Computed values

compound & symmetry & theory & result \\
\hline
Ba5YS6 & C2/m & r2SCAN+rVV10 & states at the Fermi level 0.22 per eV per atom \\
Hf2Zn2Sn & Cmmm & r2SCAN & interband ε2 (0.5 eV) 24; interband ε2 (0.75 eV) 37; interband ε2 (1 eV) 40; interband ε2 (1.25 eV) 33; interband ε2 (1.5 eV) 29; interband ε2 (2 eV) 23 \\
Sc4PdPt2 & R-3m & r2SCAN & absorption of a small sphere in water (400 to 700 nm) 23 μm²/μm³; absorption of a small sphere in water (700 to 1350 nm) 6.2 μm²/μm³ \\
Ba2PdZn4Ge3 & P-4m2 & r2SCAN & resistivity times mean free path along worst axis 88.4 ×10⁻¹⁶ Ω m² \\
CsLiSnBr6 & P312 & r2SCAN+rVV10 & electron effective mass 1.30 electron masses \\
Ba2PdAl4Si3 & P-4m2 & r2SCAN & plasma frequency 3.24 eV; rms Fermi velocity 5.74 ×10⁵ m/s; resistivity times mean free path 29.4 ×10⁻¹⁶ Ω m²; lowest plasma frequency 1.39 eV; highest plasma frequency 3.84 eV; resistivity times mean free path along best axis 21.4 ×10⁻¹⁶ Ω m² \\
ordered LaMg0.2Zn0.8 & P4/mmm & r2SCAN & bulk modulus 45 GPa \\
V2Mn & I4/mmm & r2SCAN & nearest neighbours (V–Mn) 2.50 Å \\